With r2SCAN, we obtain for the (10-10) surface of CrRhAs (P-62m) (22.1 Å film) (remark: not the ground state) an E_surf of 1.47 J m-2.

Calculations on a SrPd2InSi(100) slab (P4/nmm) (6.5 Å film) with optB88-vdW yield an E_surf of 0.95 J m-2.

With PBEsol, we obtain for a BaMg2AuSi(100) slab (I4mm) (6.8 Å film) an E_surf of 0.96 J m-2.

Calculations on a TiIrO4(010) slab (Pmn21) (9.1 Å film) with HSE06 (remark: doubtful: it includes the strain energy of another functional's geometry) yield an E_surf of 0.94 J m-2.